cubic yttrium(III) oxide, Hf incorporated on the Y sublattice adjacent to Hf incorporated on the Y sublattice, charge 0, on the Y site with 6 O at 2.25 to 2.33 Å, atom: O with 1 Hf at 2.02 Å and 2 Y at 2.24 to 2.30 Å, 2.0 Å from the defect by PBEsol ΔSCF on r²SCAN geometries (remark: such values missed their lab check) => O 1s binding energy shift with respect to the pristine bulk -0.19 eV
amorphous mixed oxide of indium, gallium and zinc in the atomic proportions 2:1:3, O atom (neighbours Zn at 2.00 Å (which has 4 O), Zn at 2.02 Å (4 O), Zn at 2.07 Å (4 O), In at 2.12 Å (4 O); 2.32 Å from the defect) at an O vacancy (charge +2; the missing O was bonded to 2 In and 1 Zn; nearest metals Zn at 2.1 Å, In at 2.4 Å, In at 2.8 Å, Zn at 3.1 Å and Zn at 3.1 Å) by r²SCAN ΔSCF (remark: not checked against measurements; a learned potential made the glass; includes a lasting rearrangement of the glass; without the cell's charged background, about 0.2 eV higher per unit of positive charge) => core-electron binding energy shift ΔCEBE of O 1s from the O mean in the defect-free film 0.55 eV
adsorbate-free Co (0001) facet, O atom (in CH2O; bonded to C, and to 3 Co of the surface) of the adsorbed product of the step OMe* → H2C=O* + H* (earlier: OMe is adsorbed alone), areal coverage of 1.19 per square nanometer by RPBE ΔSCF on r²SCAN+rVV10 geometries (remark: not checked against measurements; the product may have lower forms) => core-level O 1s binding-energy shift (relative to O bonded to H and C in gaseous MeOH, after adding the adsorbate-free surface's work function) -2.95 eV
SiO2 on Si0.5Ge0.5(001) strained to Si, O atom (bonded to 2 Si at 1.64 to 1.65 Å with an angle of 157°; 2.6 Å from the defect's centre; 2.2 Å into the amorphous SiO2 from the interface) at an O vacancy (charge 0; 3.0 Å into the amorphous SiO2 from the interface) in a stack by HSE06 ΔSCF (remark: atoms' shifts narrowly missed their lab check; one small model of the interface; the alloy is an ordered stand-in) => EB(O 1s, with defect) − EB(O 1s, same atom without defect) -0.29 eV
amorphous mixed oxide of indium, gallium and zinc in the atomic proportions 3:1:1, O atom (of a hydroxyl; neighbours Ga at 1.88 Å (which has 4 O), Ga at 2.02 Å (5 O); H at 0.975 Å; 0.97 Å from the defect) at interstitial H (charge -1; as a hydroxyl; nearest metals Ga at 2.4 Å, Ga at 2.4 Å, In at 3.0 Å, In at 3.0 Å and Zn at 3.3 Å) by r²SCAN ΔSCF (remark: a learned potential made the glass; metals trap two of the electrons, and in HSE06 such forms are almost never as stable as charge +1; includes a lasting rearrangement of the glass; without the cell's charged background, about 0.2 eV higher per unit of positive charge) => core-electron binding energy shift ΔCEBE of O 1s from the O mean in the defect-free film 1.18 eV
amorphous Al2O3 with an amorphous ZrO2 overlayer, O atom (bonded to 3 Zr at 2.12 to 2.21 Å; 1.9 Å from the defect's centre; 3.3 Å into the amorphous ZrO2 from the interface) at an O vacancy (charge 0; 4.2 Å into the amorphous ZrO2 from the interface) in a stack by HSE06 ΔSCF (remark: atoms' shifts narrowly missed their lab check; one small model of the interface; includes a wider rearrangement of the stack) => EB(O 1s, with defect) − EB(O 1s, same atom without defect) -0.50 eV
La2O3(0001) (hexagonal, hydroxylated, 10.0 OH/nm²), O atom (in C5H7O2; bonded to C, and to 2 La of the surface) of reacted acetylacetone (enol) (split into C5H7O2 (on La) and H (on O)), areal coverage of 0.83 per square nanometer by PBEsol ΔSCF on r²SCAN+rVV10 geometries (remark: its lab check passed, but had no case like this; one of several forms of this termination; the surface is metastable, as it has a lower form; the substrate's O line converged slowly; other products may be lower; a little less sure, as it converged slowly) => EB(O 1s) − EB(substrate O 1s) 3.01 eV
amorphous In-Ga-Zn oxide (In:Ga:Zn = 3:1:2), O atom (neighbours Zn at 2.05 Å (which has 4 O), In at 2.08 Å (5 O), In at 2.13 Å (5 O), Zn at 2.21 Å (4 O); 2.48 Å from the defect) at an O vacancy (charge +2; the missing O was bonded to 2 In and 1 Zn; nearest metals Zn at 2.2 Å, In at 2.3 Å, In at 2.4 Å, Zn at 2.7 Å and In at 3.0 Å) by r²SCAN ΔSCF (remark: not checked against measurements; a learned potential made the glass; includes a lasting rearrangement of the glass; without the cell's charged background, about 0.2 eV higher per unit of positive charge) => core-electron binding energy shift ΔCEBE of O 1s from the O mean in the defect-free film 0.12 eV
pristine Si0.5Ge0.5(100) with buckled dimers in a p(2×2) arrangement, O atom (bonded to Mo) of intact adsorbed MoO2Cl2, areal coverage of 0.82 per square nanometer by HSE06 ΔSCF on r²SCAN+rVV10 geometries (remark: not checked against measurements; one random arrangement of the alloy; at best metastable, as a reacted form is lower; less sure, as electrons probably drifted into a level that the hole pulls down) => ΔBE(O 1s) vs. O bonded to Mo in MoO2Cl2(g) -2.37 eV
monoclinic HfO2(-111) hydroxylated to 2.3 bridged and 2.3 terminal OH groups/nm², O atom (in C2CoNO3; bonded to C; one of 2 alike) of the adsorbed product of the step Co(CO)3(NO) → Co(CO)2(NO)* + CO, areal coverage of 0.76 per square nanometer by PBEsol ΔSCF on r²SCAN+rVV10 geometries (remark: not checked against measurements; the product may have lower forms; less sure, as electrons probably drifted into a level that the hole pulls down) => ΔBE(O 1s) vs. O bonded to C in Co(CO)3(NO)(g) -1.86 eV
amorphous gallium zinc oxide with an atomic Ga:Zn ratio of 1:1, O atom (neighbours Ga at 1.81 Å (which has 5 O), Ga at 1.84 Å (4 O), Zn at 2.06 Å (4 O)), quenched sample no. 3, free of defects by r²SCAN ΔSCF (remark: not checked against measurements; a learned potential made the glass) => core-electron binding energy shift ΔCEBE of O 1s from the O mean in the defect-free film -0.50 eV
amorphous In3GaZn2O8 with an amorphous HfO2 overlayer, O atom (bonded to 1 H at 0.96 Å and 3 Hf at 2.12 to 2.73 Å; bonded to the added H; 1.6 Å into the amorphous HfO2 from the interface) at interstitial H (charge +1; 0.7 Å into the amorphous HfO2 from the interface) in a stack by PBEsol ΔSCF on HSE06 geometries (remark: atoms' shifts narrowly missed their lab check; one small model of the interface) => O 1s CLS vs. mean BE inside defect-free a-HfO2 2.13 eV, O 1s binding energy shift due to initial-state effects, relative to the line averaged over the interior of the amorphous HfO2 before the defect is introduced 1.39 eV, O 1s final-state shift, referenced to the mean peak position in the interior of the pristine amorphous HfO2 0.74 eV
amorphous SiO2 with an amorphous Al2O3 overlayer, O atom (bonded to 3 Al at 1.77 to 1.86 Å; 2.4 Å from the defect's centre; 2.9 Å into the amorphous Al2O3 from the interface) at an O vacancy (charge -2; 5.2 Å into the amorphous Al2O3 from the interface) in a stack by r²SCAN ΔSCF on HSE06 geometries (remark: atoms' shifts narrowly missed their lab check; one small model of the interface) => O 1s CLS vs. mean BE inside defect-free a-Al2O3 -0.24 eV
HfO2 on Si(001), O atom (bonded to 3 Hf at 2.04 to 2.07 Å; 2.6 Å from the defect's centre; 3.6 Å into the amorphous HfO2 from the interface) at an O vacancy (charge 0; 5.3 Å into the amorphous HfO2 from the interface) in a stack by r²SCAN ΔSCF on HSE06 geometries (remark: atoms' shifts narrowly missed their lab check; one small model of the interface) => EB(O 1s, with defect) − EB(O 1s, same atom without defect) 0.05 eV
HfO2/SiO2 on Si(001), O atom (bonded to 3 Hf at 2.04 to 2.16 Å; 2.2 Å from the defect's centre; 4.5 Å into the amorphous HfO2 from the SiO2/HfO2 interface nearest the channel's lower face) at an O vacancy (charge 0; 4.5 Å into the amorphous HfO2 from the SiO2/HfO2 interface nearest the channel's upper face) in a stack by HSE06 ΔSCF (remark: atoms' shifts narrowly missed their lab check; one small model of the interface) => EB(O 1s, with defect) − EB(O 1s, same atom without defect) -0.09 eV
amorphous indium zinc oxide with an atomic In:Zn ratio of 5:1, O atom (neighbours In at 2.11 Å (which has 5 O), In at 2.12 Å (6 O), In at 2.13 Å (4 O); 2.41 Å from the defect) at an O vacancy (charge +2; the missing O was bonded to 4 In; nearest metals In at 2.4 Å, In at 2.4 Å, In at 2.6 Å, In at 2.7 Å and In at 3.6 Å) by HSE06 ΔSCF on r²SCAN geometries (remark: not checked against measurements; a learned potential made the glass; without the cell's charged background, about 0.2 eV higher per unit of positive charge) => core-electron binding energy shift ΔCEBE of O 1s from the O mean in the defect-free film 0.33 eV